First-principles data

## In-Ga-Zn oxide (amorphous, 4:2:3 metal atomic ratio), metal with the most spin at an O vacancy (charge +1)
LAK on r2SCAN geometries results
remark: not checked against measurements; a learned potential made the glass; the isotropic part lacks core polarization; such forms are almost never the stable ones; some sites may ionize in a larger cell
isotropic ⁶⁹Ga hyperfine coupling (mean over 8 sites where that is Ga): 1807 MHz
isotropic ⁶⁹Ga hyperfine coupling (lowest of 8 sites where that is Ga): 567 MHz
isotropic ⁶⁹Ga hyperfine coupling (highest of 8 sites where that is Ga): 2942 MHz
scatter (1σ) of the isotropic ⁶⁹Ga hyperfine coupling (over 8 sites where that is Ga): 799 MHz

## amorphous In-Ga oxide (In:Ga = 1:1), Ga atom (neighbours O at 1.79, 1.85 and 1.86 Å; nearest metal In at 2.93 Å; 1.66 Å from the defect) with the most spin in its sphere at an O vacancy (charge +1; the missing O was bonded to 2 In and 1 Ga; nearest metals Ga at 1.7 Å, In at 1.9 Å, In at 2.7 Å, Ga at 3.1 Å and Ga at 3.3 Å)
r2SCAN results
remark: not checked against measurements; a learned potential made the glass; this method's Ga and In couplings were 30 to 70% too small in two measured radicals; the isotropic part lacks core polarization; this form is never the stable one in HSE06
isotropic ⁶⁹Ga hyperfine coupling: 1174 MHz
principal ⁶⁹Ga hyperfine value (smallest in size): 1112 MHz
principal ⁶⁹Ga hyperfine value (middle in size): 1115 MHz
principal ⁶⁹Ga hyperfine value (largest in size): 1294 MHz

## In-Ga-Zn oxide (amorphous, 1:1:2 metal atomic ratio), Ga atom (neighbours O at 1.82, 1.83, 1.85 and 1.88 Å; nearest metal Ga at 3.11 Å; 4.9 Å from the defect) at an O vacancy (charge +1; the missing O was bonded to 1 In, 1 Ga and 2 Zn; nearest metals Zn at 2.2 Å, Ga at 2.3 Å, In at 2.5 Å, Zn at 2.7 Å and Zn at 2.9 Å)
HSE06 on r2SCAN geometries results
remark: not checked against measurements; a learned potential made the glass; this method's Ga and In couplings were 30 to 70% too small in two measured radicals; the isotropic part lacks core polarization; this form is never the stable one in HSE06
isotropic ⁶⁹Ga hyperfine coupling: 37.7 MHz
principal ⁶⁹Ga hyperfine value (smallest in size): 35.9 MHz
principal ⁶⁹Ga hyperfine value (middle in size): 36.0 MHz
principal ⁶⁹Ga hyperfine value (largest in size): 41.2 MHz

## In-Ga-Zn oxide (amorphous, 1:4:1 metal atomic ratio), Ga atom (neighbours O at 1.81, 1.85, 1.87 and 1.90 Å; nearest metal Ga at 3.19 Å; 6.79 Å from the defect) at an O vacancy holding one H (charge 0; as H on metal; the missing O was bonded to 1 In, 2 Ga and 1 Zn; nearest metals Ga at 1.8 Å, Zn at 2.1 Å, In at 2.3 Å, Ga at 2.5 Å and Ga at 3.5 Å)
r2SCAN results
remark: not checked against measurements; a learned potential made the glass; it may ionize in a larger cell; this method's Ga and In couplings were 30 to 70% too small in two measured radicals; the isotropic part lacks core polarization; this form is never the stable one in HSE06
isotropic ⁶⁹Ga hyperfine coupling: 211 MHz
principal ⁶⁹Ga hyperfine value (smallest in size): 207 MHz
principal ⁶⁹Ga hyperfine value (middle in size): 208 MHz
principal ⁶⁹Ga hyperfine value (largest in size): 219 MHz

## amorphous In-Ga-Zn oxide (In:Ga:Zn = 1:3:2), Ga atom (neighbours O at 1.80, 1.87 and 1.90 Å; nearest metal Zn at 2.79 Å; 1.58 Å from the defect) at an O vacancy (charge +1; the missing O was bonded to 1 Ga and 3 Zn; nearest metals Zn at 1.4 Å, Ga at 1.6 Å, Ga at 3.2 Å, Zn at 3.2 Å and Ga at 3.6 Å)
r2SCAN results
remark: not checked against measurements; a learned potential made the glass; this method's Ga and In couplings were 30 to 70% too small in two measured radicals; the isotropic part lacks core polarization; this form is never the stable one in HSE06
isotropic ⁶⁹Ga hyperfine coupling: 933 MHz
principal ⁶⁹Ga hyperfine value (smallest in size): 873 MHz
principal ⁶⁹Ga hyperfine value (middle in size): 876 MHz
principal ⁶⁹Ga hyperfine value (largest in size): 1050 MHz

## In-Ga-Zn oxide (amorphous, 3:2:1 metal atomic ratio), Ga atom (neighbours O at 1.83, 1.83 and 1.83 Å; nearest metal In at 3.06 Å; 2.01 Å from the defect) at an O vacancy (charge +1; the missing O was bonded to 1 In, 2 Ga and 1 Zn; nearest metals In at 2.0 Å, Ga at 2.0 Å, Zn at 2.5 Å, Ga at 2.5 Å and Ga at 3.5 Å)
LAK on r2SCAN geometries results
remark: not checked against measurements; a learned potential made the glass; the isotropic part lacks core polarization; this form is never the stable one in HSE06
isotropic ⁶⁹Ga hyperfine coupling: 637 MHz
principal ⁶⁹Ga hyperfine value (smallest in size): 582 MHz
principal ⁶⁹Ga hyperfine value (middle in size): 585 MHz
principal ⁶⁹Ga hyperfine value (largest in size): 743 MHz

## amorphous Ga2O3, Ga atom (neighbours O at 1.91, 1.94, 1.94, 2.00 and 2.08 Å; nearest metal Ga at 2.84 Å; 5.34 Å from the defect) at interstitial H (charge 0; as a hydroxyl; nearest metals Ga at 2.2 Å, Ga at 2.6 Å, Ga at 2.7 Å, Ga at 2.7 Å and Ga at 2.7 Å)
r2SCAN results
remark: not checked against measurements; a learned potential made the glass; this method's Ga and In couplings were 30 to 70% too small in two measured radicals; the isotropic part lacks core polarization; this form is never the stable one in HSE06
isotropic ⁶⁹Ga hyperfine coupling: 92.9 MHz
principal ⁶⁹Ga hyperfine value (smallest in size): 90.3 MHz
principal ⁶⁹Ga hyperfine value (middle in size): 90.8 MHz
principal ⁶⁹Ga hyperfine value (largest in size): 97.7 MHz

## amorphous InGaZnO4 of low density (5.53 g/cm³), Ga atom (neighbours O at 1.79, 1.85, 1.85 and 1.91 Å; nearest metal Ga at 3.13 Å; 4.39 Å from the defect) at an O vacancy (charge +1; the missing O was bonded to 1 In and 2 Ga; nearest metals Ga at 1.7 Å, In at 1.8 Å, Ga at 2.5 Å, Zn at 3.4 Å and In at 3.4 Å)
LAK on r2SCAN geometries results
remark: not checked against measurements; a learned potential made the glass; the isotropic part lacks core polarization; this form is never the stable one in HSE06
isotropic ⁶⁹Ga hyperfine coupling: 52.7 MHz
principal ⁶⁹Ga hyperfine value (smallest in size): 49.6 MHz
principal ⁶⁹Ga hyperfine value (middle in size): 50.0 MHz
principal ⁶⁹Ga hyperfine value (largest in size): 58.5 MHz

## amorphous Ga-Zn oxide (Ga:Zn = 5:1), Ga atom (neighbours O at 1.82, 1.84 and 1.91 Å; H at 1.62 Å; nearest metal Zn at 3.03 Å; 1.62 Å from the defect) at an O vacancy holding one H (charge 0; as H on metal; the missing O was bonded to 3 Ga; nearest metals Ga at 1.7 Å, Ga at 2.2 Å, Ga at 2.3 Å, Zn at 3.2 Å and Ga at 3.5 Å)
r2SCAN results
remark: not checked against measurements; a learned potential made the glass; this method's Ga and In couplings were 30 to 70% too small in two measured radicals; the isotropic part lacks core polarization; this form is never the stable one in HSE06
isotropic ⁶⁹Ga hyperfine coupling: 804 MHz
principal ⁶⁹Ga hyperfine value (smallest in size): 774 MHz
principal ⁶⁹Ga hyperfine value (middle in size): 775 MHz
principal ⁶⁹Ga hyperfine value (largest in size): 862 MHz

## In-Ga-Zn oxide (amorphous, 1:1:4 metal atomic ratio), Ga atom (neighbours O at 1.82, 1.86 and 1.90 Å; nearest metal In at 3.02 Å; 1.74 Å from the defect) with the most spin in its sphere at an O vacancy (charge +1; the missing O was bonded to 1 In, 1 Ga and 1 Zn; nearest metals Ga at 1.7 Å, In at 2.1 Å, Zn at 2.4 Å, In at 3.5 Å and In at 3.5 Å)
r2SCAN results
remark: not checked against measurements; a learned potential made the glass; it may ionize in a larger cell; this method's Ga and In couplings were 30 to 70% too small in two measured radicals; the isotropic part lacks core polarization; this form is never the stable one in HSE06
isotropic ⁶⁹Ga hyperfine coupling: 1690 MHz
principal ⁶⁹Ga hyperfine value (smallest in size): 1633 MHz
principal ⁶⁹Ga hyperfine value (middle in size): 1640 MHz
principal ⁶⁹Ga hyperfine value (largest in size): 1797 MHz

## amorphous In-Ga oxide (In:Ga = 1:2), Ga atom (neighbours O at 1.81, 1.94, 1.94 and 2.07 Å; nearest metal Ga at 2.91 Å; 2.08 Å from the defect) at an O vacancy (charge +1; the missing O was bonded to 3 Ga; nearest metals Ga at 2.0 Å, Ga at 2.1 Å, Ga at 2.4 Å, Ga at 2.8 Å and Ga at 3.3 Å)
LAK on r2SCAN geometries results
remark: not checked against measurements; a learned potential made the glass; the isotropic part lacks core polarization; this form is never the stable one in HSE06
isotropic ⁶⁹Ga hyperfine coupling: 575 MHz
principal ⁶⁹Ga hyperfine value (smallest in size): 552 MHz
principal ⁶⁹Ga hyperfine value (middle in size): 554 MHz
principal ⁶⁹Ga hyperfine value (largest in size): 618 MHz

## amorphous Ga-Zn oxide (Ga:Zn = 1:5), Ga atom (neighbours O at 1.82, 1.84, 1.88 and 1.93 Å; nearest metal Zn at 3.03 Å; 4.77 Å from the defect) at an O vacancy (charge +1; the missing O was bonded to 2 Ga and 1 Zn; nearest metals Ga at 1.8 Å, Ga at 2.0 Å, Zn at 2.6 Å, Zn at 3.0 Å and Zn at 3.4 Å)
LAK on r2SCAN geometries results
remark: not checked against measurements; a learned potential made the glass; the isotropic part lacks core polarization; this form is never the stable one in HSE06
isotropic ⁶⁹Ga hyperfine coupling: 56.8 MHz
principal ⁶⁹Ga hyperfine value (smallest in size): 53.1 MHz
principal ⁶⁹Ga hyperfine value (middle in size): 53.4 MHz
principal ⁶⁹Ga hyperfine value (largest in size): 64.0 MHz

## amorphous oxide of In and Ga in the atomic ratio 1:5, Ga atom (neighbours O at 1.82, 1.86, 1.99 and 2.03 Å; nearest metal Ga at 2.81 Å; 1.82 Å from the defect) at an O vacancy (charge +1; the missing O was bonded to 3 Ga; nearest metals Ga at 1.6 Å, Ga at 1.8 Å, Ga at 2.1 Å, Ga at 3.2 Å and Ga at 3.9 Å)
r2SCAN results
remark: not checked against measurements; a learned potential made the glass; this method's Ga and In couplings were 30 to 70% too small in two measured radicals; the isotropic part lacks core polarization; this form is never the stable one in HSE06
isotropic ⁶⁹Ga hyperfine coupling: 634 MHz
principal ⁶⁹Ga hyperfine value (smallest in size): 596 MHz
principal ⁶⁹Ga hyperfine value (middle in size): 597 MHz
principal ⁶⁹Ga hyperfine value (largest in size): 709 MHz

## In-Ga-Zn oxide (amorphous, 1:3:6 metal atomic ratio), Ga atom (neighbours O at 1.85, 1.91 and 1.92 Å; nearest metal Ga at 3.11 Å; 1.71 Å from the defect) with the most spin in its sphere at an O vacancy (charge +1; the missing O was bonded to 1 In, 2 Ga and 1 Zn; nearest metals Ga at 1.7 Å, Zn at 2.2 Å, In at 2.6 Å, Ga at 2.8 Å and Ga at 3.1 Å)
LAK on r2SCAN geometries results
remark: not checked against measurements; a learned potential made the glass; the isotropic part lacks core polarization; this form is never the stable one in HSE06
isotropic ⁶⁹Ga hyperfine coupling: 2383 MHz
principal ⁶⁹Ga hyperfine value (smallest in size): 2317 MHz
principal ⁶⁹Ga hyperfine value (middle in size): 2320 MHz
principal ⁶⁹Ga hyperfine value (largest in size): 2512 MHz

## amorphous oxide of Ga and Zn in the atomic ratio 1:1, Ga atom (neighbours O at 1.82, 1.82 and 1.87 Å; nearest metal Zn at 2.71 Å; 1.87 Å from the defect) at an O vacancy (charge +1; the missing O was bonded to 2 Ga and 1 Zn; nearest metals Ga at 1.9 Å, Zn at 2.2 Å, Ga at 2.9 Å, Ga at 3.0 Å and Ga at 3.6 Å)
LAK on r2SCAN geometries results
remark: not checked against measurements; a learned potential made the glass; the isotropic part lacks core polarization; this form is never the stable one in HSE06
isotropic ⁶⁹Ga hyperfine coupling: 721 MHz
principal ⁶⁹Ga hyperfine value (smallest in size): 665 MHz
principal ⁶⁹Ga hyperfine value (middle in size): 666 MHz
principal ⁶⁹Ga hyperfine value (largest in size): 832 MHz

## amorphous oxide of In and Ga in the atomic ratio 2:1, Ga atom (neighbours O at 1.82, 1.86 and 1.88 Å; nearest metal In at 3.25 Å; 2.13 Å from the defect) with the most spin in its sphere at an O vacancy (charge +1; the missing O was bonded to 1 In and 2 Ga; nearest metals Ga at 2.1 Å, Ga at 2.5 Å, In at 2.6 Å, In at 3.3 Å and Ga at 3.3 Å)
HSE06 on r2SCAN geometries results
remark: not checked against measurements; a learned potential made the glass; it may ionize in a larger cell; this method's Ga and In couplings were 30 to 70% too small in two measured radicals; the isotropic part lacks core polarization; this form is never the stable one in HSE06
isotropic ⁶⁹Ga hyperfine coupling: 2347 MHz
principal ⁶⁹Ga hyperfine value (smallest in size): 2285 MHz
principal ⁶⁹Ga hyperfine value (middle in size): 2286 MHz
principal ⁶⁹Ga hyperfine value (largest in size): 2471 MHz

## amorphous In-Ga-Zn oxide (In:Ga:Zn = 2:3:1), metal with the most spin at an O vacancy holding one H (charge 0; with one electron trapped on metals)
LAK on r2SCAN geometries results
remark: not checked against measurements; a learned potential made the glass; the isotropic part lacks core polarization; such forms are almost never the stable ones; some sites may ionize in a larger cell
isotropic ⁶⁹Ga hyperfine coupling (highest of 4 sites where that is Ga): 3603 MHz
scatter (1σ) of the isotropic ⁶⁹Ga hyperfine coupling (over 4 sites where that is Ga): 963 MHz

## amorphous oxide of Ga and Zn in the atomic ratio 1:2, Ga atom (neighbours O at 1.81, 1.83, 1.86 and 1.87 Å; nearest metal Zn at 2.82 Å; 4.49 Å from the defect) at an O vacancy (charge +1; the missing O was bonded to 4 Zn; nearest metals Zn at 1.8 Å, Zn at 2.2 Å, Zn at 2.2 Å, Zn at 2.5 Å and Zn at 3.3 Å)
r2SCAN results
remark: not checked against measurements; a learned potential made the glass; it may ionize in a larger cell; this method's Ga and In couplings were 30 to 70% too small in two measured radicals; the isotropic part lacks core polarization; this form is never the stable one in HSE06
isotropic ⁶⁹Ga hyperfine coupling: 102 MHz
principal ⁶⁹Ga hyperfine value (smallest in size): 100 MHz
principal ⁶⁹Ga hyperfine value (middle in size): 100 MHz
principal ⁶⁹Ga hyperfine value (largest in size): 107 MHz

## In-Ga-Zn oxide (amorphous, 2:1:3 metal atomic ratio), Ga atom (neighbours O at 1.85, 1.86 and 1.91 Å; nearest metal Zn at 3.07 Å; 1.67 Å from the defect) with the most spin in its sphere at an O vacancy (charge +1; the missing O was bonded to 1 Ga and 2 Zn; nearest metals Ga at 1.7 Å, Zn at 2.0 Å, Zn at 2.1 Å, Zn at 3.0 Å and Ga at 3.5 Å)
r2SCAN results
remark: not checked against measurements; a learned potential made the glass; this method's Ga and In couplings were 30 to 70% too small in two measured radicals; the isotropic part lacks core polarization; this form is never the stable one in HSE06
isotropic ⁶⁹Ga hyperfine coupling: 1983 MHz
principal ⁶⁹Ga hyperfine value (smallest in size): 1915 MHz
principal ⁶⁹Ga hyperfine value (middle in size): 1916 MHz
principal ⁶⁹Ga hyperfine value (largest in size): 2118 MHz

## amorphous Ga-Zn oxide (Ga:Zn = 2:1), Ga atom (neighbours O at 1.78, 1.81 and 1.83 Å; nearest metal Zn at 3.01 Å; 1.86 Å from the defect) at an O vacancy (charge +1; the missing O was bonded to 3 Ga; nearest metals Ga at 1.6 Å, Ga at 1.9 Å, Ga at 2.2 Å, Zn at 3.4 Å and Ga at 3.5 Å)
HSE06 on r2SCAN geometries results
remark: not checked against measurements; a learned potential made the glass; this method's Ga and In couplings were 30 to 70% too small in two measured radicals; the isotropic part lacks core polarization; this form is never the stable one in HSE06
isotropic ⁶⁹Ga hyperfine coupling: 236 MHz
principal ⁶⁹Ga hyperfine value (smallest in size): 206 MHz
principal ⁶⁹Ga hyperfine value (middle in size): 207 MHz
principal ⁶⁹Ga hyperfine value (largest in size): 297 MHz

## In-Ga-Zn oxide (amorphous, 2:2:1 metal atomic ratio), Ga atom (neighbours O at 1.80, 1.91, 2.02, 2.03 and 2.04 Å; nearest metal Ga at 2.82 Å; 3.0 Å from the defect) at interstitial H (charge 0; as H on metal; nearest metals Zn at 2.0 Å, Zn at 2.1 Å, Ga at 2.8 Å, Zn at 2.9 Å and Ga at 3.0 Å)
r2SCAN results
remark: a learned potential made the glass; this method's Ga and In couplings were 30 to 70% too small in two measured radicals; the isotropic part lacks core polarization; this form is never the stable one in HSE06
isotropic ⁶⁹Ga hyperfine coupling: -24.3 MHz
principal ⁶⁹Ga hyperfine value (smallest in size): -23.0 MHz
principal ⁶⁹Ga hyperfine value (middle in size): -24.7 MHz
principal ⁶⁹Ga hyperfine value (largest in size): -25.3 MHz